Compound, Symmetry, System, Method, Remark, Result
cubic O3Y2, -, "calcium-on-yttrium substitution next to an oxygen vacancy, global-minimum configuration found for each charge state", r2SCAN, the supercell may bias an open shell's anisotropy; not checked against measurements, "biaxial strain coefficient of the defect formation energy ((001) plane, tensile positive), lowest value over all orientations, charge state 0 -24 meV/%; max. slope of formation energy vs. (001) biaxial tensile strain across orientational variants of the defect, charge 0 -20 meV/%; dE_f/dε for uniaxial stress ∥ [110] (ε > 0 in tension, q = 0, min. over orientations) -13 meV/%; dE_f/dε for uniaxial stress ∥ [110] (ε > 0 in tension, q = 0, max. over orientations) -3 meV/%"
alpha-quartz SiO2, P3221, "C on O's site next to interstitial Cu, in its lowest form at each charge", r2SCAN, the spin is unsure; the supercell may bias an open shell's anisotropy; not checked against measurements, "linear strain dependence of the formation energy under in-plane biaxial tension on (001), defect charge +1, Fermi level pinned at the valence band edge -80 meV/%; dE_f/dε for uniaxial stress ∥ [100] (ε > 0 in tension, q = +1, E_F = E_VBM, min. over orientations) -58 meV/%; maximum strain derivative of the defect formation energy over orientations, uniaxial tension along [100], charge state +1, Fermi level at the VBM -15 meV/%"